First-principles data

We ran DFT-HSE06 on V_S (q = 0) (site 5 of 6) in rhombohedral Hg2 S6 Te1 Zn5 in R3m, #160 (42-atom cell, from the pure elements) (remark: doubtful: it includes the strain energy of another functional's geometry) and found that its ΔE_f is 3.97 eV.
We ran DFT-r2SCAN on a neutral Zn vacancy in NbPd6Zn in P4/mmm (32-atom cell, from the pure elements) and found that its ΔE_f is 2.63 eV.
When V_Ir (q = 0) (next to 12 Ir) in tetragonal intermetallic RuIr₃ in P4/mmm, #123 (32-atom cell, Ir-rich) is calculated with DFT-PBEsol, the ΔE_f is 1.90 eV.
We ran DFT-r2SCAN on a neutral Se vacancy (site 3 of 3) in Pb8S5Se3 in Pm (32-atom cell, from the pure elements) and found that its ΔE_f is 2.47 eV.
We ran DFT-r2SCAN on V_Sc (q = 0) (site 1 of 3) in tetragonal yttrium scandium indium nitride Y₃Sc₄InN₈ in P4̄m2, #115 (32-atom cell, from the pure elements) and found that its ΔE_f is 9.51 eV.
When v_Ta (q = 0) (site 1 of 3) in trigonal vanadium tantalum carbide VTaC₂ in P3, #143 (36-atom cell, from the pure elements) is calculated with r2SCAN+SOC (remark: doubtful: it includes the strain energy of another functional's geometry), the ΔE_f is 7.41 eV.
When a neutral Ba-on-In antisite in BaIn2S2Se2 in Cccm (28-atom cell, from the pure elements) is calculated with DFT-r2SCAN, the ΔE_f is -0.74 eV.
We ran SevenNet-0 (machine-learned potential) on Baᵢ (q = 0) in trigonal potassium barium tantalum oxide K₂BaTa₃O₉ in P3̄m1, #164 (30-atom cell, from the pure elements) and found that its ΔE_f is 4.86 eV.
We ran PET-MAD-S 1.6 (machine-learned potential) on Ta_Zr (q = 0) in monoclinic zirconium tantalum carbide ZrTa₂C₃ in C2/c, #15 (36-atom cell, from the pure elements) and found that its ΔE_f is 0.74 eV.
We ran vdW-DF2 on Pᵢ (q = 0) in monoclinic Ba1 Ga1 O8 P2 in C2/m, #12 (36-atom cell, from the pure elements) (remark: doubtful: it includes the strain energy of another functional's geometry) and found that its ΔE_f is -3.10 eV.
We ran DFT (LDA) on a neutral Ga-on-Ru antisite in RuPtGa2 in P4/mmm (32-atom cell, from the pure elements) (remark: doubtful: it includes the strain energy of another functional's geometry) and found that its ΔE_f is 1.81 eV.
We ran DFT-PBEsol on a neutral Pd-on-Co antisite (site 1 of 2) in Fe6Co4PdNi in P2/m (24-atom cell, from the pure elements) and found that its ΔE_f is 0.42 eV.
When Si_Ge (q = 0) (site 1 of 3) in monoclinic ordered Ge₁.₅SnSi₀.₅N₄ in Pm, #6 (28-atom cell, from the pure elements) is calculated with DFT-PBEsol, the ΔE_f is -2.50 eV.
We ran SevenNet-0 (machine-learned potential) on V_Ni (q = 0) (site 2 of 2) in tetragonal intermetallic Ni₂CuIn in I4̄m2, #119 (32-atom cell, from the pure elements) and found that its ΔE_f is 0.49 eV.
We ran MACE-MPA-0+D3(BJ) (machine-learned potential) on a neutral Rh-on-Mn antisite in TiMnRhSn in F-43m (32-atom cell, from the pure elements) and found that its ΔE_f is -1.10 eV.
When V_Ca (q = 0) in tetragonal calcium magnesium platinum phosphide Ca₂MgPt₇P₃ in I4̄m2, #119 (26-atom cell, from the pure elements) is calculated with r2SCAN+rVV10, the ΔE_f is 4.22 eV.
We ran SevenNet-l3i5 (machine-learned potential) on V_Ba (q = 0) in trigonal intermetallic Ba₂SrAu₆ in P3̄1m, #162 (27-atom cell, from the pure elements) and found that its ΔE_f is 2.72 eV.
We ran r2SCAN+D4+SOC on Se_Te (q = 0) (site 3 of 3) in triclinic Sb2 Se1 Te2 in P1̄, #2 (30-atom cell, from the pure elements) (remark: doubtful: it includes the strain energy of another functional's geometry) and found that its ΔE_f is -0.30 eV.
We ran DFT (LDA) on a neutral F interstitial in Cs2As3 in Fmmm (30-atom cell, Cs-rich) (remark: doubtful: it includes the strain energy of another functional's geometry) and found that its ΔE_f is -3.66 eV.
We ran DFT-PBEsol on a neutral Pt-on-Fe antisite (next to 4 Fe and 8 Pd) in Fe3PtPd2 in Pmmm (36-atom cell, from the pure elements) and found that its ΔE_f is -0.25 eV.
We ran DFT-PBEsol on V_Si (q = 0) (site 1 of 2) in tetragonal ordered Sr₀.₅Ca₀.₅IrSi in P4mm, #99 (24-atom cell, from the pure elements) and found that its ΔE_f is 3.24 eV.
When V_Si (q = 0) (site 4 of 11) in orthorhombic ordered Ge₀.₀₆₂₅Si₀.₉₃₇₅ in Pmm2, #25 (32-atom cell, Si-rich) is calculated with DFT (LDA) (remark: doubtful: it includes the strain energy of another functional's geometry), the ΔE_f is 3.27 eV.
When Nb_Pt (q = 0) (next to 12 Pt) in monoclinic intermetallic NbPt₇ in C2/m, #12 (32-atom cell, Pt-rich) is calculated with SevenNet-0 (machine-learned potential), the ΔE_f is 0.56 eV.
When a neutral Sn vacancy (6-fold site) in Co3Sn4 in R-3m (28-atom cell, Sn-rich) is calculated with vdW-DF-cx (remark: doubtful: it includes the strain energy of another functional's geometry), the ΔE_f is 3.92 eV.